Simulation summary

* hydroxylated m-HfO₂(1̄11) slab with 2.3 singly coordinated and 2.3 bridge-bonded OH groups per nm² of surface, C atom (in C12H14Hf; bonded to 3 H and C; 2.4 Å above the adsorbate-free surface's top heavy atom) of the adsorbed product of the step O-H* + O-Hf(MeCp)2(OMe)* → (O)2Hf(MeCp)2* + MeOH (earlier: Hf(MeCp)2Me(OMe) binds at O-H and loses Me as CH4), surface coverage 0.76 nm⁻²: r2SCAN ΔSCF on r2SCAN+rVV10 geometries (remark: not checked against measurements; the product may have lower forms) core-level C 1s binding-energy shift (relative to C bonded to 3 H and C in gaseous Hf(MeCp)2Me(OMe)) -0.29 eV, initial-state part of the C 1s shift (relative to C bonded to 3 H and C in gaseous Hf(MeCp)2Me(OMe)) 0.56 eV, final-state (screening) part of the C 1s shift (relative to C bonded to 3 H and C in gaseous Hf(MeCp)2Me(OMe)) -0.85 eV
* bcc W, substitutional Ag atom (Ag_W): r²SCAN (remark: the same calculation in PBEsol missed its lab check) diagonal component of the isotropic elastic dipole tensor, P11 = P22 = P33 (positive for lattice expansion) 2.0 eV
* the aqueous cleavage of the Si-O bond of Si(OH)3-OB(OH)2 (a cluster model of borosilicate glass) by H3PO4, 3 further explicit waters, etchant at 1 mol/L, associative path: ωB97M-V/SMD//B3LYP-D4 (remark: this method missed its lab check) ΔEel(separated reactants → reactant complex) -60.7 kJ mol⁻¹, TS1 electronic energy relative to the free reactants (Si-O bond forms) -23.5 kJ mol⁻¹, Eel(adduct intermediate) − Eel(separated reactants) -30.9 kJ mol⁻¹, electronic energy ΔEel of the second TS (H transfer with rupture of the Si–O bond) referenced to the infinitely separated reactants -7.3 kJ mol⁻¹, E_elec(PC) rel. to isolated reactants -59.5 kJ mol⁻¹
* amorphous indium-gallium oxide (1:5 In:Ga), O atom (bonded to 2 In and 1 Ga; to 2 In and 2 Ga without the defect; 3.13 Å from the defect) at interstitial H (charge -1; as H on metal; nearest metals Ga at 1.7 Å, Ga at 1.8 Å, Ga at 2.3 Å, Ga at 2.8 Å and In at 3.3 Å): HSE06 on r2SCAN geometries (remark: such values missed their lab check; a learned potential made the glass; usually not the lowest form at this charge) ¹⁷O C_Q 4.47 MHz